Compound, Space group, Case, Method, Result
Ta2SeS2, "P21/m, #11", -, DFT-r2SCAN, principal EFG component Vzz at the Se site 1.93 ×10²¹ V/m²; Se-site field-gradient asymmetry parameter 0.70
BaAgBi3, "Pmn21, #31", -, r2SCAN+rVV10, heat of formation -0.40 eV atom⁻¹
Ag2Au4Al, "Cmmm, #65", -, DFT-r2SCAN, ε2 at 3 eV excluding the intraband (Drude) term 4.3; ε2 at 5 eV excluding the intraband (Drude) term 4.2
SrPt3In3, "P63/m, #176", -, DFT-r2SCAN, occupation n_5d per Pt atom 9.2; centre of gravity of the occupied Pt 5d states with respect to the Fermi energy -3.17 eV; occupation n_5s per In atom 1.3; centre of gravity of the occupied In 5s states with respect to the Fermi energy -5.75 eV; occupation n_5p per In atom 1.9; centre of gravity of the occupied In 5p states with respect to the Fermi energy -3.22 eV
BaNi2Ga9, "P6/mmm, #191", -, DFT-r2SCAN, occupation n_4p per Ga atom 2.1; centre of gravity of the occupied Ga 4p states with respect to the Fermi energy -4.25 eV
Ba2In3Al5, "P-4m2, #115", -, DFT-r2SCAN, ε2 at 3 eV excluding the intraband (Drude) term 16; ε2 at 5 eV excluding the intraband (Drude) term 4.2
PdCuAu14, "P4/mmm, #123", -, DFT-r2SCAN, occupation n_4d per Pd atom 9.5; centre of gravity of the occupied Pd 4d states with respect to the Fermi energy -2.28 eV; occupation n_3d per Cu atom 9.8; centre of gravity of the occupied Cu 3d states with respect to the Fermi energy -2.30 eV; occupation n_5d per Au atom 9.8; centre of gravity of the occupied Au 5d states with respect to the Fermi energy -4.30 eV
Y6Te3Se2S, "C2/m, #12", -, r2SCAN+rVV10, NN Y–S separation 2.68 angstrom; NN Y–Se separation 2.87 angstrom; NN Y–Te separation 3.07 angstrom
KNaCo2Br8, "P1, #1", -, r2SCAN+U+rVV10 shifted to the HSE06 gap, refractive index n (λ → ∞) 2.03; high-frequency relative permittivity 4.10; refractive index at 589 nm 2.58; optical anisotropy Δn in the long-wavelength limit 0.028; Δn at 589 nm 0.402; direct absorption onset at α = 1 μm⁻¹ 2.10 eV
AgAlF5, "Immm, #71", -, DFT-r2SCAN, electron effective mass mn* (density of states) 9.7 m_0; 300 K effective density of conduction-band states NC 7.5e+20 per cm³; hole mass 3.4 m_0; effective hole mass for density of states calculations 8.9 m_0; 300 K effective density of valence-band states NV 6.7e+20 per cm³; valence-band separation Ev1 − Ev2 within the VBM spin channel 0.40 eV
Pd2Sn8Sb, P1, 121Sb Mössbauer spectrum, DFT-r2SCAN, Sb isomer shift relative to InSb -2.40 mm/s; Sb quadrupole coupling constant -3.77 mm/s; principal EFG component Vzz at the Sb site 8.59 ×10²¹ V/m²; Sb-site field-gradient asymmetry parameter 0.74
LaY2SnC, "P4/mmm, #123", -, DFT-r2SCAN, "plasma frequency 3.08 eV; root-mean-square Fermi velocity 4.43 ×10⁵ m/s; ρλ 23.2 ×10⁻¹⁶ Ω m²; ħω_p,min 2.91 eV; largest principal value of ωp 3.16 eV; ρ × λ (best axis) 21.9 ×10⁻¹⁶ Ω m²"
BaGa2Al2, I4/mmm, -, DFT-r2SCAN, shear modulus G 31.6 GPa; tensile modulus 79.2 GPa; Poisson's ratio ν 0.25; D_calc 4.76 g cm⁻³; bulk modulus 52.7 GPa; A^U 0.26
KBBr3, "P21/c, #14", -, DFT-HSE06, calculated direct gap Eg^dir 5.70 eV; calculated fundamental gap including spin–orbit effects 5.51 eV
C5H6N2OSe, "P21/c, #14", -, r2SCAN+SOC, spin-splitting energy ΔE (VB) 0.00 meV; valence-band spin-splitting coefficient α 0.00 eV Å; spin splitting ΔCB 0.00 meV; CB spin-splitting coefficient α 0.00 eV Å
Ti2TaGe, "P4/mmm, #123", -, DFT-r2SCAN, mean Bader charge on titanium atoms 1.01 e; mean Bader charge on tantalum atoms -0.64 e; mean Bader charge on germanium atoms -1.39 e